We ran PBE0-D3(BJ)//ωB97X-D3(BJ) on the gas-phase ion-pair formation e⁻ + SiH2=NH → SiH2N⁺ (rearranged) + H⁻ + e⁻ (parent molecule: silanimine) (remark: not checked against measurements) and found that its thermodynamic threshold (T = 0 K) is 11.16 eV.
We ran r²SCAN-D4//ωB97X-D3(BJ) on the gas-phase dissociative electron attachment e⁻ + SnF2Cl2 → SnF2Cl + Cl⁻ (remark: not checked against measurements) and found that its thermodynamic threshold (T = 0 K) is -0.08 eV.
We ran r²SCAN+rVV10//rev-vdW-DF2 on BHCl adsorbed on the Rh (211) facet (remark: the same calculation in rev-vdW-DF2 missed its lab check; some starts fell apart, so it may be short-lived; the slab's lower magnetic state isn't used) and found that its formation energy relative to BH₃(g), HCl(g) and H₂(g) is -3.62 eV.
We ran harmonic transition-state theory on RPBE//rev-vdW-DF2 on CHCHCCH₂O(a) → CHCHCCHO(a) + H(a) on the Ru(10-15) facet and found that its decadic logarithm of the forward rate coefficient in s⁻¹ at 200 °C is 9.8, its decadic logarithm of the forward rate coefficient in s⁻¹ at 300 °C is 10.5, its decadic logarithm of the forward rate coefficient in s⁻¹ at 400 °C is 11.0 and its base-10 logarithm of the per-site reverse rate constant in s⁻¹ at 300 °C and unit coverages is 5.4.
We ran ωB97X-D3(BJ) on gaseous SnO⁺ (doublet, cation of: tin monoxide) and found that its zero-point energy is 0.041 eV and its harmonic vibrational frequency is 664 cm^-1.
When the BN(C(CH₃)(NCH₃))(CH₃) surface species on copper (111) is calculated with r²SCAN+rVV10//rev-vdW-DF2 (remark: the same calculation in rev-vdW-DF2 missed its lab check), the formation energy (gas-phase reference states: BH₃, NH₃, CH₄, H₂) is 3.11 eV.
When randomly placed Rh atoms on Si sites in RhSi (Pnma) (3.0 per 100 lattice sites, or 6% of the Si sites, atoms at rest, averaged over directions) is calculated with r²SCAN + Kubo-Greenwood on PBEsol geometries (remark: not checked against measurements; the host has few or slow carriers, so it may be off severalfold; a cell changed shape, which a film might not allow), the residual resistivity ρ0 is 228 micro-ohm cm and the ρ_res/c (c = defect concentration) is 76 μΩ cm per % of sites.
We ran HSE06 on r²SCAN+rVV10 geometries on antipolar orthorhombic (Pbca) Hf0.5Zr0.5O2 with Yb on 18.8% of the cation sites and compensating vacancies on 4.69% of the O sites (stress-free, one quasi-random Hf13Zr13Yb6O61 cell) (remark: not checked against measurements; the polar phase is strongly distorted; a more distorted form of the stress-free antipolar phase is lower; 4f levels left out) and found that its highest occupied level relative to that of the polar Pca2_1 phase, aligned at the anions is -0.01 eV and its lowest unoccupied level relative to that of the polar Pca21 phase, aligned at the anions is 0.41 eV.
We ran r²SCAN on r²SCAN+rVV10 geometries on a surface O atom (bonded to Al, and to Si of the adsorbate; level with the adsorbate-free surface's top heavy atom) beside the adsorbed product of the step O-H* + SiMe3(NMe2) → O-SiMe3* + HNMe2 on AlN(10-10), with one OH on each top Al and one H on each top N (coverage 1.08 per nm²) (remark: the surface is metastable, as it has a lower form; the product may have lower forms) and found that its Bader charge on O in the ground state is -1.64 e and its Bader charge on core-ionised O, counting the hole's positive charge is -0.92 e.
When C in an interstitial position (Cᵢ) in sapphire (Al₂O₃) (charge 0, atom: O with 1 C at 1.31 Å and 2 Al at 1.78 to 2.20 Å, 1.3 Å from the defect) is calculated with r²SCAN ΔSCF (remark: such values missed their lab check), the O 1s core-electron binding energy shift (ΔCEBE) relative to the pristine lattice is 0.59 eV, the initial-state contribution to the O 1s core-level shift relative to the perfect crystal is 0.86 eV and the core-hole screening component of the oxygen 1s XPS chemical shift vs. the defect-free crystal is -0.27 eV.
When single Li atom on unsupported 1H-phase MoS₂ monolayer with one Mo atom removed (relaxed adsorption geometry) is calculated with r²SCAN+rVV10 (remark: this method missed its lab check), the perpendicular distance from the mid-plane of the sheet is 2.45 angstrom.
We ran r²SCAN ΔSCF on r²SCAN+rVV10 geometries on a surface Ni atom (bonded to 5 Si, and to Si of the adsorbate; level with the adsorbate-free surface's top heavy atom) beside reacted Si2H6 (split into H4Si2 (on Ni) and 2 × H (on Si)) on bare NiSi(010), in the setting Pnma, whose b is the shortest axis (coverage 0.89 per nm²) (remark: its lab check passed, but had no case like this; the thin slab distorts; the surface is metastable, as it has a lower form; other products may be lower) and found that its ΔEB(Ni 2p3/2) relative to the substrate line is -0.41 eV, its ΔBE_initial(Ni 2p3/2) vs. substrate peak is -0.32 eV and its relaxation contribution to the Ni 2p3/2 chemical shift with respect to the substrate peak is -0.09 eV.
We ran PBEsol on rescaled r²SCAN geometries (VASP) on copper on a scandium site at an antiphase domain boundary lying on (111) in cubic Al3 Sc1 (Pm-3m) (one half-crystal displaced by 1/2[1-10] relative to the other) (remark: not checked against measurements; the reference site may not be converged; a lower structure may be missing) and found that its segregation energy at the site closest to the fault plane (negative = bound) is -0.642 eV.
When the (-111) twin boundary in m-ZrO₂ is calculated with r²SCAN (remark: from thin grains and few k-points, so it can be tenths of an eV off; the two grains' band edges are offset, which narrows the gap; may depend on the cell's size), the topmost occupied level with respect to the bulk VBM is 0.01 eV and the lowest unoccupied level relative to the bulk conduction band minimum is 0.10 eV.
When an isolated neutral N–Na atom pair (energetically most favorable electronic state identified) is calculated with scalar-relativistic r²SCAN, the E(HOMO) at a distance of 1.3 Å is -4.27 eV, the E(HOMO) at a distance of 1.4 Å is -3.50 eV, the E(HOMO) at a distance of 1.5 Å is -3.29 eV, the E(HOMO) at a distance of 1.6 Å is -3.14 eV, the E(HOMO) at a distance of 1.8 Å is -2.88 eV and the E(HOMO) at a distance of 2 Å is -3.25 eV.
We ran transition-state theory on r²SCAN+rVV10 on butyl(dimethylamino)dimethylsilane adsorbed on a-Si₃N₄ with 4.3 NH₂/nm² and 4.3 NH/nm² (lateral cell area: 2.33 nm²) (remark: not checked against measurements; one patch of a glass that a learned potential made; the slab has a lower form) and found that its Arrhenius activation energy Ea,des for desorption of the intact molecule, T = 250 °C is 0.75 eV, its log10 A (s⁻¹), molecular desorption, 250 °C is 19.2, its log10 of the rate coefficient for molecular desorption in s⁻¹ at 150 °C is 10.2, its log10 of the rate coefficient for molecular desorption in s⁻¹ at 250 °C is 12.0 and its log10 of the rate coefficient for molecular desorption in s⁻¹ at 350 °C is 13.1.
When gaseous MoCl2(CO)3⁺ (doublet, cation of: tricarbonyldichloromolybdenum) is calculated with ωB97X-D3(BJ), the centre-to-ligand Mo–Cl distance is 2.215 angstrom, the minimum center–ligand bond length r(Mo–C) is 2.098 angstrom, the maximum centre-to-ligand Mo–C distance is 2.151 angstrom, the smallest carbon–molybdenum–carbon angle is 93 deg, the widest C–Mo–C angle is 174 deg and the narrowest C–Mo–Cl angle is 89 deg.
We ran HSE06 on a Si vacancy near the Si₄O₅N₂/Si(001) interface (site with 4 bonded Si neighbours, 8.9 Å into Si from interface 2) (remark: one site in one model; one charge is only metastable; a nearby site is lower; a lower state of another sort isn't counted; this method missed its lab check) and found that its vertical charge transition level above the Si VBM (charge +2 → +1) is 0.01 eV, its relaxation energy after the vertical transition from charge +2 to +1 is 0.08 eV, its vertical charge transition level above the Si VBM (charge +1 → +2) is -0.18 eV, its relaxation energy after the vertical transition from charge +1 to +2 is 0.12 eV and its offset ΔQ of the potential energy minima in the configuration coordinate diagram, +2/+1 is 2.3 amu^½ Å.
We ran r²SCAN molecular dynamics on one impact of a neutral 6.8 eV Xe atom on pristine platinum (111) surface (45° off normal, 0 K slab, initial line of flight 0.92 and 1.05 Å from two outermost-layer Pt atoms) (remark: one trajectory, not a mean) and found that its maximum xenon penetration past the outermost surface atom (negative if short of it) is -1.95 angstrom, its closest approach d_min of the incident particle to any Pt atom is 2.12 angstrom and its maximum Pt recoil energy in the slab is 2.25 eV.
When the inner-sphere complexation of [TiF₂(H₂O)₄]²⁺ with F⁻ in water to give [TiF₃(H₂O)₃]⁺ and H₂O is calculated with r²SCAN-D4/SMD//B3LYP-D4 with 12 explicit outer waters (remark: the same calculation in ωB97M-V/SMD missed its lab check; the method's mean absolute error on like measurements is 1.9 log units), the log stability constant (log₁₀ K) at 25 °C is 5.9.
When the gas-phase electron-impact dissociative ionization e + WF₂Cl → WFCl⁺ + F + 2e is calculated with PBE0-D3(BJ)//ωB97X-D3(BJ) (remark: not checked against measurements), the thermodynamic threshold (T = 0 K) is 13.72 eV.
We ran HSE06 on r²SCAN geometries on InGaZnO₄ in the R3m structure with 25% Mg occupancy of the Zn positions (dopant density 3.1×10²¹ cm⁻³) (Ga/Zn layer-ordered crystal, periodic neutral dopants, pristine r2SCAN cell, no SOC) (remark: not checked against measurements) and found that its number of free carriers each dopant contributes to the host bands is 0.00, its theoretical host Eg without dopants is 2.996 eV and its theoretical lowest unoccupied minus highest occupied band energy in the doped supercell over the k-point set is 3.224 eV.
We ran r²SCAN+rVV10 on wurtzite Al0.75Sc0.25N with La on 4.17% of the cation sites (stress-free, one quasi-random Al34Sc12La2N48 cell, uniform polarization reversal through the layered hexagonal structure) (remark: not checked against measurements) and found that its switching barrier Eb is 176.4 meV per formula unit, its total energy change on polarization reversal with the dopant configuration frozen is 12.2 meV per formula unit and its Ps along c (ΔP/2) is 115.0 μC/cm².
When Al at the Σ9 (221)[1-10] symmetric tilt grain boundary in fcc Ir (occupying Ir lattice sites, 4.51 solutes per nm²) is calculated with LAK + Landauer transport (remark: the same calculation in r2SCAN missed its lab check on pure metals' clean boundaries; may not be converged), the solute-induced increase in specific grain boundary resistance is 0.358 fΩ m², the resistance–area product (RA) is 1.03 fΩ m², the ⟨R⟩, average electron reflection probability is 66.5 % and the G/A (Landauer) is 0.6445 ×10¹⁵ S/m².